First-principles data

the reaction Mo(acac)3(g) + 3/4 (CH3)3CNH2(g) → Mo(s) + 3/4 CH3CN(g) + 27/4 C2H4(g) + 3 CO2(g) (acac: acetylacetonate) was studied in rev-vdW-DF2 (remark: this method missed its lab check, putting depositions too far uphill), where its ΔE_elec of reaction equals 6.90 eV, its ΔG at 200 °C with each gas at 1 bar equals -0.29 eV, its ΔG at 300 °C with each gas at 1 bar equals -1.64 eV and its ΔG at 400 °C with each gas at 1 bar equals -2.98 eV.